Simulation summary

Crystal  System  Theory  Remark  Activation enthalpy at 298 K relative to the separated reactants on the singlet surface [kJ/mol]
insertion reaction GeCl4 + GeH2 → GeH2ClGeCl3 in the gas phase  -  PBE0-D3(BJ)//ωB97X-D3(BJ)  the same calculation in ωB97M-V missed its lab check on activation energies  -21.0
the gas-phase reaction HfCpCl3 + Si(OH)(OSiH3)3 → Hf(OH)Cl3 + Si(OSiH3)3(cyclo[CHCHCHCHCH])  second reactant: a molecular model of a lone silanol; surface modeled: silica  r²SCAN-D4//ωB97X-D3(BJ)  not checked against measurements; the saddle lies below the separated products; another of the model's groups binds in the highest saddle, which may lie too low  102.8